{"compound": "Cs2SrSn2Se4 (cesium strontium tin selenide)", "space_group": "C2/m, No. 12", "system": "(010)-oriented surface, 6.3 Å thin film", "method": "SG4", "remark": "doubtful: the cells may differ in a second way, such as a distortion that only some of them made, so their differences needn't come from the stated change", "electron affinity [eV]": 2.52}